| crystal | space group | functional | enthalpy of formation [eV/atom] | observed |
|---|---|---|---|---|
| Ti2SnN | R3m | r²SCAN | -1.14 | - |
| LaHg2 | P6/mmm | r²SCAN | -0.58 | - |
| LaCuZn3 | Cmcm | r²SCAN | -0.30 | - |
| Pt3Te8 | R-3 | r²SCAN+rVV10 | -0.27 | - |
| Y6Ge3Se2S | C2/m | r²SCAN | -1.65 | - |
| PrNi2Sb2 | P4/nmm | r²SCAN | -0.69 | - |
| HBO2 | P21/c | r²SCAN+rVV10 | -2.04 | formation enthalpy = -189.8 kcal/mol (II, monoclinic, single crystal, 298 K, solution calorimetry) |
| Zr2Mn3 | Fdd2 | r²SCAN | -0.05 | - |
| MnCoB3 | Cmcm | r²SCAN | -0.29 | - |
| Rh2AuGa | P4/mmm | r²SCAN | -0.30 | - |
| CsRb3K2F6 | C2/m | r²SCAN | -2.87 | - |
| Sc3MgCo8 | R3m | r²SCAN | -0.22 | - |
| RbGa3Cl8 | C2/m | r²SCAN+rVV10 | -1.49 | - |
| YCoGeH | P4/nmm | r²SCAN | -0.67 | - |
| Nb4MnSi3 | I4/mcm | r²SCAN | -0.66 | - |
| WRuIr2 | Ama2 | r²SCAN | -0.34 | - |